Computed values

Formula; Space group; Case; Method; Remark; Result
the reaction Ru(dmbd)(CO)3* → Ru(CO)3* + dmbd* on Ru(0001) precovered with 3.8 CO per nm²; -; 1.59 nm² cell, dmbd: 2,3-dimethylbutadiene; RPBE//rev-vdW-DF2; "a ligand is bound by another atom than usual; an adsorbed state may be short-lived; the barrier may be far too high, as the top wasn't joined to the reactant; no saddle, as the path falls straight to the products"; proposed-path barrier height above the adsorbed initial state 0.80 eV
cubic O3Y2; -; Sn atom occupying an Y lattice site (Sn_Y), on the Y site with 6 O neighbours at a mean 2.28 Å, net spin 1 μB at charge 0 and 0 μB at charge -1; HISS; "one charge is never the lowest (negative U); such values missed their lab check"; "Franck–Condon shift dFC in charge state 0, from the geometry of charge state -1 1.54 eV; electron–phonon coupling strength (Huang–Rhys factor) in charge state 0, from the geometry of charge state -1 36; ħΩ (charge 0, 0/-1 configuration coordinate) 39 meV; Franck–Condon shift dFC in charge state -1, from the geometry of charge state 0 1.50 eV; electron–phonon coupling strength (Huang–Rhys factor) in charge state -1, from the geometry of charge state 0 37; ħΩ (charge -1, 0/-1 configuration coordinate) 36 meV"
4H-SiC; P63mc; Sc on Si's site next to interstitial C, 4H polytype, charge 0, spin 1/2, on the quasi-cubic site of Si, about Cs symmetry, nucleus: C with 1 C at 1.29 Å, 2 Si at 1.86 Å and 1 Sc at 2.34 Å, with the most spin; HSE06 hybrid DFT; -; "¹³C Fermi contact term a 44.7 MHz; anisotropic ¹³C HFC A_aniso (A∥ = A_iso + 2A_aniso) 30.6 MHz; spin density integrated over the atom's Voronoi cell 0.336 electrons; s-projected spin magnetization within the atom's PAW sphere 0.011 electrons; local p-channel spin population (PAW-sphere projection) 0.160 electrons"
OSG (SiCOH) with a Si-CH2-Si to Si-O-Si ratio of 1:3 (Si32C16O48H32 cell); -; reaction Si-O + H2S → Si-SH + H-O of one molecule with one Si-O bond, at one 1.62 Å bond picked as typical, with the attacked Si bonded to 4 O, and the leaving O to 2 Si at an angle of 136° to the bond; rev-vdW-DF2 on r²SCAN+rVV10 geometries; "barely checked against measurements; the glass is a bond-switching model; probably about 0.2 eV too low, to judge by coupled cluster on molecules; leaves out any barrier to the bond's final parting"; "energy of the transition state with respect to the separated reactants (free molecule and glass) 2.19 eV; energy barrier relative to the most stable pre-reaction complex at the bond 1.76 eV"
SiO2 on (110)-oriented Si; -; "Si atom (bonded to 2 O at 1.62 Å and 2 Si at 2.32 to 2.35 Å; bonded to the added O; 1.0 Å into the Si from the interface) at interstitial O (charge 0; 0.3 Å into the Si from the interface) in a stack"; HSE06 hybrid DFT; one small model of the interface; silicon partial atomic charge (IAO scheme, ground state) 1.03 e
MoCl5 on Mo(321) with 16.2 preadsorbed B atoms per nm²; -; 1.11 nm² cell; RPBE//rev-vdW-DF2; "the same calculation in rev-vdW-DF2 missed its lab check on clean surfaces; it may split as it lands; the search may have missed a lower arrangement of the layer"; adsorbate binding energy (negative = attractive) -2.09 eV
AlN; P63mc; ordered alloy with Y substituting for 1 of 4 Al atoms, wurtzite structure, neutral Al3YN4 cell of symmetry P3m1, Y fills whole (0001) planes, in shear on (10-10) along [-12-10], other stresses relaxed; GGA-PBEsol; "the cell distorts with no load, and only one orientation of that was followed; a plane has slipped, so the cell is no longer wurtzite"; "shear stress (true) at 21% applied shear strain 12.9 GPa; shear stress (true) at 22.8% applied shear strain 12.7 GPa; shear stress (true) at 24.5% applied shear strain 12.3 GPa"
surface reaction AlHI* → AlH* + I* on aluminum-terminated D023-ZrAl3(110); -; -; harmonic transition-state theory on optB88-vdW//rev-vdW-DF2; the same calculation in rev-vdW-DF2 missed its lab check on barriers; "log10 of the forward rate constant in s⁻¹ at 200 °C 12.2; log10 of the forward rate constant in s⁻¹ at 300 °C 12.3; log10 of the forward rate constant in s⁻¹ at 400 °C 12.4; log10 of the site-normalized backward rate constant in s⁻¹ at unit coverages, 300 °C 10.8"